| Compound | Symmetry | Theory | Result |
|---|---|---|---|
| RbK4I4Br | I4/m | G0W0@r²SCAN (with r²SCAN's spin-orbit coupling added) | computed min. direct gap (G0W0, incl. SOC) 6.28 eV; computed G₀W₀+SOC gap difference E_g(direct) − E_g(fundamental) 0.00 eV |
| KAgPtF6 | P3m1 | r2SCAN | density ρ 6.17 g/cm3; energy relative to the most stable decomposition products 17 meV per atom; cohesion energy 3.53 eV atom⁻¹ |
| rhombohedral cesium lead fluoride | - | DD-r²SCANH with spin-orbit coupling | E_g^dir − E_g (DD-r2SCANH) 0.03 eV |
| SrNiSi3 | I4mm | r2SCAN | bulk modulus 97 GPa |
| TaPtSi | Pnma | PBE | density ρ 14.56 g/cm3; energy relative to the most stable decomposition products -41 meV per atom; cohesion energy 6.79 eV atom⁻¹; N(E_F) 0.52 per eV per atom |
| CsFeZnP2 | P21/c | r²SCAN+rVV10 | net magnetization 0.00 μB/atom |
| Co3ZnAl2 | P-3m1 | r2SCAN | average volume per atom 11.3 Å³/atom |
| BaAu2Ge2 | I4/mmm | PBE | net magnetization 0.00 μB/atom |
| Pr4Mn3GeO12 | P-1 | r²SCAN+U | enthalpy of formation -2.92 eV atom⁻¹ |
| ThCoC | P42/mmc | r2SCAN | enthalpy of formation -0.31 eV atom⁻¹ |
| Mn2Be3Ge3 | P63/mcm | r2SCAN | density ρ 5.52 g/cm3; cohesion energy 3.60 eV atom⁻¹; N(E_F) 0.202 per eV per atom |
| LiAgTe | P4/nmm | r²SCAN+rVV10 | density ρ 5.77 g/cm3; cohesion energy 3.02 eV atom⁻¹ |